O vacancy with added S near the amorphous HfO₂/amorphous SiO₂ interface, 0.3 Å from interface 1 on the amorphous HfO₂ side
functional: HISS
remark: one site in one model; a metastable level in HSE06; the passivant doesn't stay bonded at the defect; includes a wider rearrangement of the stack; an unsure charge correction; the same calculation in HSE06 missed its lab check
transition level above valence band of amorphous HfO2 (+6/+5): 3.77 eV
transition level above valence band of amorphous HfO2 (+5/+4): 2.20 eV